Task: estimate the DD-r2SCAN result for the Ni interstitial in corundum (Al2O3) (most stable configuration of each charge state) (remark: not checked against measurements).
Answer: relaxation volume of the defect with charge +1, electron chemical potential at the VBM 10.1 Å³ and Ω_rel for q = +1 with EF at the conduction-band minimum 18.1 Å³

Q: What does DFT (r2SCAN) give for Sc on Al's site in θ-CuAl2 (I4/mcm) (remark: not checked against measurements)?
A: The V_rel is 7.2 Å³, the dE_f/dε for biaxial strain in the (001) plane, tension positive is 10 meV/% and the ∂E_form/∂ε for [100] uniaxial loading with free lateral relaxation, tensile strain positive is 3 meV/%.

Task: estimate the DFT (r2SCAN) result for O bound to the Al vacancy in TiAlN2 (I4_1/amd, tetragonal) (oxygen adjacent to 2 Al, 3 Ti and 1 N, with the host's nitrogen pushed off its lattice positions) (remark: rough, from a coarse k-mesh).
Answer: V_rel 6.4 Å³

Q: What does r2SCAN (VASP) give for substitutional Tl on the Al site at the (111) intrinsic stacking fault in AlN (F-43m, cubic) (charge state 0)?
A: The relaxation volume at a bulk-like site far from the fault plane is 11.1 Å³.

Q: What does DFT (r2SCAN) give for a pair made of an O vacancy defect and a La vacancy defect in rhombohedral LaAlO3 (most stable configuration of each charge state) (remark: rough, as the host's stress is far from linear; depends on the cell's size; not checked against measurements)?
A: The relaxation volume of the defect with charge +1, electron chemical potential at the VBM is 2.1 Å³, the Ω_rel for q = +1 with EF at the conduction-band minimum is 1.2 Å³, the gradient of formation energy against tensile biaxial strain, (001) plane, charge +1, p-type limit (EF at VBM) is 73 meV/%, the dE_f/dε for uniaxial stress ∥ [100] (ε > 0 in tension, q = +1, EF = E_VBM, min. over orientations) is -18 meV/% and the max ∂E_form/∂ε for [100] uniaxial stress, tension positive, maximum taken over orientations, charge state q = +1, εF = VBM is 45 meV/%.

Q: What does r2SCAN (VASP) give for Sc replacing Al at the coherent twin interface with (111) twin plane in Al3Sc (Pm-3m, cubic) (mirror-type twin boundary)?
A: The relaxation volume at a bulk-like site far from the fault plane is 12.4 Å³.

Task: estimate the hybrid DFT (HSE06) result for a C-on-O substitution in o-HfO2 (Pca2_1, orthorhombic) (most stable configuration of each charge state) (remark: not checked against measurements).
Answer: relaxation volume of the defect with charge -1, electron chemical potential at the VBM 5.1 Å³ and Ω_rel for q = -1 with EF at the conduction-band minimum 3.7 Å³

Q: What does DD-r2SCAN give for the Ir interstitial in hexagonal GaN (most stable configuration of each charge state) (remark: not checked against measurements)?
A: The relaxation volume in charge state 0 is 22.7 Å³, the slope of the defect formation energy versus biaxial strain in the (001) plane (tensile positive) for charge state 0 is -450 meV/%, the strain derivative of the defect formation energy for uniaxial stress along [100] (tensile strain positive), charge state 0, minimum over defect orientations is -183 meV/% and the dE_f/dε for uniaxial stress ∥ [100] (ε > 0 in tension, q = 0, max. over orientations) is -93 meV/%.

Task: estimate the DD-r2SCAN result for a Ge-on-Mg substitution in MgO (Fm-3m, cubic) (most stable configuration of each charge state) (remark: not checked against measurements).
Answer: relaxation volume of the defect with charge +2, electron chemical potential at the VBM 0.7 Å³, Ω_rel for q = +2 with EF at the conduction-band minimum 21.4 Å³, gradient of formation energy against tensile biaxial strain, (001) plane, charge +2, p-type limit (EF at VBM) -11 meV/% and formation energy change per unit tensile strain under [110] uniaxial stress, q = +2, EF at the valence band maximum -5 meV/%

Task: estimate the DFT (r2SCAN) result for a pair made of a vacancy and a substitutional Cu dopant in bcc Mo (lowest-energy structure on the migration pathway) (remark: the same calculation in PBEsol missed its lab check).
Answer: V_rel -8.7 Å³

Task: estimate the DD-r2SCAN result for a pair made of a Si-on-In substitution and a F-on-O substitution in bixbyite In2O3 (Ia-3, cubic) (most stable configuration of each charge state) (remark: not checked against measurements).
Answer: relaxation volume of the defect with charge +2, electron chemical potential at the VBM -6.5 Å³, Ω_rel for q = +2 with EF at the conduction-band minimum 4.9 Å³, lowest (most negative or least positive) strain derivative of the formation energy among defect orientations, (001) biaxial tension, charge state +2, Fermi level at the valence band maximum 32 meV/%, (dE_f/dε_∥)_max over orientations, (001) biaxial strain, tension positive, q = +2, EF = E_VBM 100 meV/%, dE_f/dε for uniaxial stress ∥ [110] (ε > 0 in tension, q = +2, EF = E_VBM, min. over orientations) -6 meV/% and max ∂E_form/∂ε for [110] uniaxial stress, tension positive, maximum taken over orientations, charge state q = +2, εF = VBM 67 meV/%

Q: What does DFT (r2SCAN) give for the Zn interstitial in CuAu-I ordered InGaAs2 (P-4m2, tetragonal) (chemically ordered alloy, most stable configuration on the diffusion path) (remark: a rival form or path lies close; not checked against measurements)?
A: The relaxation volume of the defect with charge +2, electron chemical potential at the VBM is 20.2 Å³ and the Ω_rel for q = +2 with EF at the conduction-band minimum is 51.0 Å³.

Q: What does DFT (r2SCAN) give for a pair made of the F interstitial and a Hf-on-In substitution in InGaZnO4 (P2/m, monoclinic) (ordered-cation model, ground-state structure for each q) (remark: not checked against measurements)?
A: The relaxation volume in charge state 0 is 2.4 Å³, the slope of the defect formation energy versus biaxial strain in the (001) plane (tensile positive) for charge state 0 is -103 meV/% and the ∂E_form/∂ε for [100] uniaxial loading with free lateral relaxation, tensile strain positive, charge 0 is -38 meV/%.

Q: What does DD-r2SCAN give for a Sb-on-Si substitution in α-quartz SiO2 (P3_221, trigonal) (most stable configuration of each charge state) (remark: not checked against measurements)?
A: The relaxation volume of the defect with charge -1, electron chemical potential at the VBM is 31.5 Å³, the Ω_rel for q = -1 with EF at the conduction-band minimum is 10.9 Å³, the gradient of formation energy against tensile biaxial strain, (001) plane, charge -1, p-type limit (EF at VBM) is -90 meV/%, the dE_f/dε for uniaxial stress ∥ [100] (ε > 0 in tension, q = -1, EF = E_VBM, min. over orientations) is -40 meV/% and the max ∂E_form/∂ε for [100] uniaxial stress, tension positive, maximum taken over orientations, charge state q = -1, εF = VBM is -37 meV/%.

Q: What does DFT (r2SCAN) give for a Cd-on-Ta substitution in rock-salt TaC (remark: not checked against measurements)?
A: The V_rel is 4.5 Å³, the dE_f/dε for biaxial strain in the (001) plane, tension positive is -155 meV/% and the ∂E_form/∂ε for [100] uniaxial loading with free lateral relaxation, tensile strain positive is -66 meV/%.

Q: What does hybrid DFT (HSE06) give for a pair made of the H interstitial and a Ge vacancy defect in tetragonal GeO2 (most stable configuration of each charge state) (remark: not checked against measurements)?
A: The relaxation volume of the defect with charge -3, electron chemical potential at the VBM is 7.9 Å³, the Ω_rel for q = -3 with EF at the conduction-band minimum is -17.4 Å³, the gradient of formation energy against tensile biaxial strain, (001) plane, charge -3, p-type limit (EF at VBM) is -235 meV/% and the formation energy change per unit tensile strain under [100] uniaxial stress, q = -3, EF at the valence band maximum is -64 meV/%.